With HSE06, we obtain for substitutional Li (Li$_{C}$) in carbon (#227) (charge -1, spin 1, about Cs symmetry, nucleus: C with 3 C at 1.49 Å and 1 Li at 1.81 Å, with the most spin, mean of 2 alike) an isotropic HFCC for ¹³C of 65.5 MHz, a dipolar part of the ¹³C hyperfine interaction, (A∥ − A$_{iso}$)/2 of 28.0 MHz, a local spin population from Voronoi analysis of 0.462 electrons, an integrated s spin density inside the atomic PAW sphere of 0.028 electrons and a p contribution to the site's PAW-sphere spin magnetisation of 0.301 electrons.
With PBEsol on HSE06 geometries, we obtain for a W atom occupying a Si lattice site (W$_{Si}$) in 3C-carborundum (#216) (3C polytype, charge +1, spin 1/2, about D2d symmetry, nucleus: C with 3 Si at 1.89 to 1.91 Å and 1 W at 1.99 Å, 1.99 Å from the atom with the most spin, mean of 4 alike) (remark: not a gapped ground state in this method) an isotropic HFCC for ¹³C of -9.02 MHz, a dipolar part of the ¹³C hyperfine interaction, (A∥ − A$_{iso}$)/2 of 1.17 MHz and a local spin population from Voronoi analysis of 0.027 electrons.